formula & system & theory & remark & result \\
\hline
bare TiN(100) & reaction [C8H17O3P]H* + Ru(EtCp)2 → [C8H17O3P]Ru(EtCp)* + EtCpH (Ru(EtCp)2 = bis(ethylcyclopentadienyl)ruthenium) at a full inhibitor layer of octylphosphonic acid (bound by OctPO3H2 → PC8H18O3* + ½ H2; 5.0 per nm²), less one molecule per cell,, 1.78 nm² cell & optB88-vdW//r2SCAN+rVV10 & not checked against measurements; a lower path may exist; from a constrained structure, not a true saddle & transition-state energy relative to the separated reactants 6.82 eV \\
monoclinic HfO$_2$(-111) hydroxylated to 2.3 OH/nm² at terminal sites and 2.3 OH/nm² at bridging sites & (cyclopentadienyl)tris(dimethylamido)hafnium adsorbed, 1.31 nm² slab cell, gas phase at 10 Pa & transition-state theory on rev-vdW-DF2//r2SCAN+rVV10 & not checked against measurements & log10 of the fractional coverage of physisorbed or chemisorbed intact molecules in equilibrium with the gas at 250 °C, not counting reactions -9.3 \\
amorphous SiO$_2$ surface with an OH density of 4.1 nm⁻² & reaction O-[C3H9Si]* + Si(NCO)4 → O-Si(NCO)3* + [C3H9Si]NCO at a full inhibitor layer of (dimethylamino)trimethylsilane (bound by SiMe3(NMe2) + H* → SiC3H9* + C2H7N; 2.8 per nm²), less one molecule per cell,, 1.45 nm² slab cell, gas phase at 10 Pa & transition-state theory on ωB97M-V//r2SCAN+rVV10 & not checked against measurements; one patch of a glass that a learned potential made; the slab has a lower form; with estimated vibrations & lg(k/s⁻¹) for the reaction starting from the adsorbed state, 250 °C -11.1 \\
Cu(111) (clean surface) & reaction HfCl4 → HfCl3* + Cl* at a full inhibitor layer of diethyl disulfide (bound by Et2S2 → 2 C2H5S*; 2.7 per nm²), less one molecule per cell,, 1.48 nm² slab cell, gas phase at 10 Pa & transition-state theory on rev-vdW-DF2//r2SCAN+rVV10 & not checked against measurements; the inhibitors move aside, over an unknown barrier; the product can fall back, so it assumes a further step that takes 1 s; the reference layer relaxed to a lower form; with estimated vibrations & log10(net TOF / s⁻¹) at 150 °C, without competing reactions -0.4; log10(net TOF / s⁻¹) at 250 °C, without competing reactions -0.2; log10(net TOF / s⁻¹) at 350 °C, without competing reactions -0.9 \\
bare W(110) & reaction MoO2Br2 → MoO2Br* + Br* at a full inhibitor layer of bis(dimethylamino)dimethylsilane (bound by SiMe2(NMe2)2 → SiC4H12N* + C2H6N*; 1.3 per nm²), 1.48 nm² cell, gas at 10 Pa & transition-state theory on rev-vdW-DF2//r2SCAN+rVV10 & not checked against measurements; a lower path may exist; from a constrained structure, not a true saddle; the inhibitors move aside, over an unknown barrier; the top may be a constrained point on the way into the layer; with estimated vibrations & lg(k/s⁻¹) for the reaction starting from the adsorbed state, 400 °C 9.1 \\
bare Ru(0001) & reaction [C8H17S]* + HfCl4 → Cl* + [C8H17S]HfCl3 at a full inhibitor layer of 1-octanethiol (bound by OctSH → C8H17S* + ½ H2; 5.7 per nm²), 1.57 nm² cell, gas at 10 Pa & transition-state theory on rev-vdW-DF2//r2SCAN+rVV10 & not checked against measurements; from a constrained structure, not a true saddle; the top may be a constrained point on the way into the layer; with estimated vibrations & Arrhenius activation energy E$_a$ with the adsorbed state as initial state, T = 250 °C 3.36 eV; lg(k/s⁻¹) for the reaction starting from the adsorbed state, 250 °C -20.0; log10 of the reactive uptake coefficient at 250 °C -35.1 \\